{"compound": "clean InP(110) slab", "system": "surface In atom (bonded to 3 P, and to In of the adsorbate; level with the adsorbate-free surface's top heavy atom) beside reacted InMe3 (split into C2H6In (on In and P) and CH3 (on P)), adsorbate coverage of 0.68 per nm²", "method": "r2SCAN ΔSCF on r2SCAN+rVV10 geometries", "remark": "its lab check passed, but had no case like this; other products may be lower", "In 3d5/2 chemical shift referenced to the substrate's own In 3d5/2 line [eV]": -0.55, "initial-state term of ΔEB(In 3d5/2) relative to the substrate line [eV]": -0.65, "In 3d5/2 final-state shift vs. the substrate line [eV]": 0.10}
{"compound": "bare Cu(111)", "system": "In atom (bonded to 3 C, and to 3 Cu of the surface) of intact adsorbed InCp, coverage 1.14 per nm²", "method": "RPBE ΔSCF on r2SCAN+rVV10 geometries", "remark": "not checked against measurements", "core-level In 3d5/2 binding-energy shift (relative to In bonded to 5 C in gaseous InCp, after adding the adsorbate-free surface's work function) [eV]": -1.62}
{"compound": "clean (0001) surface of cobalt", "system": "In atom (in C2H6In; bonded to 2 C, and to 2 Co of the surface) of the adsorbed product of the step InMe3 → InMe2* + Me*, adsorbate coverage of 1.19 per nm²", "method": "r2SCAN ΔSCF on r2SCAN+rVV10 geometries", "remark": "not checked against measurements; the product may have lower forms", "work-function-corrected In 3d5/2 core-level shift relative to In bonded to 3 C in gaseous InMe3 (adsorbate-free surface Φ added) [eV]": -1.88, "initial-state part of the In 3d5/2 shift (relative to In bonded to 3 C in gaseous InMe3, after adding the adsorbate-free surface's work function) [eV]": 1.00, "final-state (screening) part of the In 3d5/2 shift (relative to In bonded to 3 C in gaseous InMe3, after adding the adsorbate-free surface's work function) [eV]": -2.88}
{"compound": "bare (111) slab of bixbyite-phase In₂O₃", "system": "surface In atom (bonded to 5 O, and to O of the adsorbate; 0.8 Å below the adsorbate-free surface's top heavy atom; one of 2 alike) beside intact adsorbed HCOOH, adsorbate coverage of 0.56 per nm²", "method": "r2SCAN ΔSCF on r2SCAN+rVV10 geometries", "remark": "at best metastable, as a reacted form is lower; a bond of the surface opens", "In 3d5/2 chemical shift referenced to the substrate's own In 3d5/2 line [eV]": -0.28, "initial-state term of ΔEB(In 3d5/2) relative to the substrate line [eV]": -0.44, "In 3d5/2 final-state shift vs. the substrate line [eV]": 0.16}